First-principles data

Compound & Symmetry & Theory & Total magnetic moment per atom [μB per atom] \\
\hline
orthorhombic RbFeO$_2$ & Ima2, No. 46 & r2SCAN+U & 0.00 \\
GdSiTe3 & C2/m & r2SCAN+rVV10 & 0.00 \\